Calculated properties

Formula	Symmetry	Method	Result
Mo₁₂NiSi₃	No. 47	r2SCAN	states at the Fermi level 0.45 per eV per atom
LaPt₃Ge	No. 107	r2SCAN	permittivity at 633 nm (ε1) 3.9; permittivity at 633 nm (ε2) 18
Ti₂Ta₂Co	No. 139	r2SCAN	absorption of a small sphere in water (400 to 700 nm) 13 μm²/μm³; absorption of a small sphere in water (700 to 1350 nm) 4.6 μm²/μm³
PrNi₂	No. 227	r2SCAN	permittivity at 633 nm (ε1) 2.0; permittivity at 633 nm (ε2) 27
CsRb₂Cu₂Cl₆	No. 12	r2SCAN+rVV10	calculated whole band gap of the insulating spin 4.14 eV
HfTaO₃N	No. 4	r2SCAN	bulk modulus 241 GPa
Mo₅GeB₂	No. 140	r2SCAN	quadrupole coupling size (B) 0.606 MHz; highest NQR line (B) 0.304 MHz
Tl₂InUI₆	No. 146	r2SCAN+U	mean Bader basin volume (Tl) 35.3 Å³; mean Bader basin volume (In) 33.2 Å³; mean Bader basin volume (U) 24.6 Å³; mean Bader basin volume (I) 54.4 Å³
Mg₂Ni₂₁B₆	No. 225	r2SCAN	net moment 0.00 μB per atom
Zr₂AtBr₅	No. 38	r2SCAN+rVV10	hole mass (along a) 0.092 m_e; hole mass (along c) 4.6 m_e; hole mass (along b) 34 m_e
TlCaGaO4	Cmcm	r2SCAN	hole mass (along a) 1.1 m_e; hole mass (along c) 9.4 m_e; hole mass (along b) 16 m_e
Rh4Zn3Sb	I4/mmm	r2SCAN	elastic constant (C11) 321 GPa; elastic constant (C12) 118 GPa; elastic constant (C13) 144 GPa; elastic constant (C33) 289 GPa; elastic constant (C44) 95.4 GPa; elastic constant (C66) 65.0 GPa